intermetallic RuAl [Pm-3m, no. 221], slip by 1/2[1-11] on the (110) plane, compressed by 3% perpendicular to the plane, with the work term for that constant stress included by PBEsol on r²SCAN geometries (remark: not checked against measurements) => unstable stacking fault energy γ_usf with in-plane relaxation also allowed 1206 mJ/m²
molybdenum carbide MoC [P-6m2, no. 187], slip by 1/3[2-1-10] on the (01-11) plane by RPBE on r²SCAN geometries (remark: not checked against measurements) => unstable stacking fault energy γ_usf with in-plane relaxation also allowed 2166 mJ/m²
BAs [F-43m, no. 216], slip by 1/2[1-10] on the (111) plane, shuffle-set slip, 10×10²⁰ conduction electrons per cubic centimeter by DFT-r2SCAN (remark: not checked against measurements) => γus (normal relaxation only) 2605 mJ/m², position of the unstable stacking fault as a fraction of the slip vector (normal relaxation only) 0.5, ideal shear strength (atoms relaxed only normal to the slip plane) 25.10 GPa
beryllium telluride BeTe [F-43m, no. 216], slip by 1/6[11-2] on the (111) plane, glide set by DFT-r2SCAN (remark: not checked against measurements) => γus (normal relaxation only) 841 mJ/m², position of the unstable stacking fault as a fraction of the slip vector (normal relaxation only) 0.5, ideal shear strength (atoms relaxed only normal to the slip plane) 12.41 GPa, generalised stacking fault energy at complete slip, with relaxation restricted to the normal direction 27.7 mJ/m²
indium nitride InN [P63mc, no. 186], slip by 1/3[1-100] on the (0001) plane, glide set, 2% biaxial compressive strain in the slip plane by LDA on r²SCAN geometries (remark: not checked against measurements) => γus (normal relaxation only) 1587 mJ/m², generalised stacking fault energy at complete slip, with relaxation restricted to the normal direction 55.4 mJ/m²
cadmium telluride CdTe [F-43m, no. 216], slip by 1/2[110] on the (001) plane, interplanar spacing 1.64 Å at the slip plane by LDA on r²SCAN geometries (remark: not checked against measurements) => γus (normal relaxation only) 1022 mJ/m²
copper germanide Cu3Ge [Pmmn, no. 59], slip on (001) with slip vector [010], glide-plane interlayer distance 1.48 Å, b the shortest and a the longest cell axis by DFT-r2SCAN (remark: not checked against measurements) => γus (normal relaxation only) 1246 mJ/m², position of the unstable stacking fault as a fraction of the slip vector (normal relaxation only) 0.5, ideal shear strength (atoms relaxed only normal to the slip plane) 11.13 GPa
nickel germanide NiGe [Pnma, no. 62], slip on (101) with slip vector [010], interplanar spacing at the slip plane 1.47 Å, lattice parameters b < a < c by DFT-r2SCAN (remark: not checked against measurements) => γus (normal relaxation only) 1259 mJ/m², position of the unstable stacking fault as a fraction of the slip vector (normal relaxation only) 0.5, ideal shear strength (atoms relaxed only normal to the slip plane) 10.96 GPa
CuZn [Pm-3m], slip by 1/2[11-1] on (112) by DFT-r2SCAN (remark: not checked against measurements) => γus (normal relaxation only) 478 mJ/m², position of the unstable stacking fault as a fraction of the slip vector (normal relaxation only) 0.5, ideal shear strength (atoms relaxed only normal to the slip plane) 6.00 GPa, generalised stacking fault energy at complete slip, with relaxation restricted to the normal direction 134 mJ/m²
V [Im-3m, no. 229], slip by 1/2[1-11] on the (110) plane, 3% tensile strain normal to the plane, including the work done against the constant normal stress by RPBE on r²SCAN geometries (remark: not checked against measurements) => γus (normal relaxation only) 588 mJ/m²
Ge [Fd-3m, no. 227], slip by 1/2[1-10] on the (111) plane, shuffle set, free-hole concentration of 10×10²⁰ cm⁻³ by DFT-r2SCAN (remark: not checked against measurements) => γus (normal relaxation only) 1513 mJ/m², position of the unstable stacking fault as a fraction of the slip vector (normal relaxation only) 0.5, ideal shear strength (atoms relaxed only normal to the slip plane) 13.13 GPa
Si [Fd-3m, no. 227], slip by 1/6[11-2] on the (111) plane, slip between the narrowly spaced planes (glide set), biaxial in-plane strain of +2% by HSE06 on r²SCAN geometries (remark: not checked against measurements) => γus (normal relaxation only) 1886 mJ/m², generalised stacking fault energy at complete slip, with relaxation restricted to the normal direction 72.2 mJ/m²
SiC [F-43m, no. 216], slip by 1/2[1-10] on the (111) plane, shuffle-type slip, both in-plane axes shortened by 2% by HSE06 on r²SCAN geometries (remark: not checked against measurements) => γus (normal relaxation only) 4133 mJ/m²
indium phosphide InP [F-43m, no. 216], slip by 1/2[1-10] on the (111) plane, shuffle-set slip, 10×10²⁰ conduction electrons per cubic centimeter by DFT-r2SCAN (remark: not checked against measurements) => γus (normal relaxation only) 768 mJ/m², position of the unstable stacking fault as a fraction of the slip vector (normal relaxation only) 0.5, ideal shear strength (atoms relaxed only normal to the slip plane) 5.91 GPa
aluminum nitride AlN [P63mc, no. 186], slip by 1/3[1-100] on the (0001) plane, glide set, free-hole concentration of 2×10²⁰ cm⁻³ by HSE06 on r²SCAN geometries (remark: not checked against measurements) => γus (normal relaxation only) 2394 mJ/m², generalised stacking fault energy at complete slip, with relaxation restricted to the normal direction 229 mJ/m²
zinc telluride ZnTe [F-43m, no. 216], slip by 1/6[11-2] on the (111) plane, glide set, on the plane adjacent to a pre-existing intrinsic stacking fault, as in twinning by DFT-r2SCAN (remark: not checked against measurements) => unstable stacking energy measured from the perfect lattice, with relaxation only perpendicular to the slip plane 627 mJ/m², position of the unstable stacking fault as a fraction of the slip vector (normal relaxation only) 0.5, ideal shear strength (atoms relaxed only normal to the slip plane) 8.25 GPa, total fault energy after complete slip with respect to the perfect lattice (normal relaxation only) 23.7 mJ/m²
ZnS [P63mc], slip by 1/3[2-1-10] on (0001), in the shuffle set by DFT-r2SCAN (remark: not checked against measurements) => unstable stacking fault energy γ_usf with in-plane relaxation also allowed 858 mJ/m², fractional slip displacement at the energy maximum, with lateral as well as normal relaxation 0.5
zinc selenide ZnSe [F-43m, no. 216], slip by 1/2[110] on the (001) plane, interplanar spacing 1.42 Å at the slip plane by LDA on r²SCAN geometries (remark: not checked against measurements) => γus (normal relaxation only) 1712 mJ/m²
gallium phosphide GaP [P63mc, no. 186], slip by 1/3[2-1-10] on the (0001) plane, on the shuffle plane by HSE06 on r²SCAN geometries (remark: not checked against measurements) => γus (normal relaxation only) 1606 mJ/m²
Cu [Fm-3m, no. 225], slip by 1/2[110] on the (001) plane by DFT-r2SCAN (remark: not checked against measurements) => γus (normal relaxation only) 851 mJ/m², position of the unstable stacking fault as a fraction of the slip vector (normal relaxation only) 0.5, ideal shear strength (atoms relaxed only normal to the slip plane) 11.32 GPa
BN [F-43m], slip by 1/6[11-2] on (111), in the glide set, with 2×10²⁰ free electrons per cm³ by LDA on r²SCAN geometries (remark: not checked against measurements) => γus (normal relaxation only) 3739 mJ/m², generalised stacking fault energy at complete slip, with relaxation restricted to the normal direction 202 mJ/m²
intermetallic RuTi [Pm-3m, no. 221], slip on (100) with slip vector [001] by PBEsol on r²SCAN geometries (remark: not checked against measurements) => γus (normal relaxation only) 2613 mJ/m²
intermetallic CoAl [Pm-3m, no. 221], slip on (110) with slip vector [001], in-plane biaxial strain of −2% (negative = compressive) by RPBE on r²SCAN geometries (remark: not checked against measurements) => γus (normal relaxation only) 1796 mJ/m²
W [Pm-3n, no. 223], slip on (001) with slip vector [100], interplanar spacing 1.26 Å at the slip plane by LDA on r²SCAN geometries (remark: not checked against measurements) => γus (normal relaxation only) 3577 mJ/m²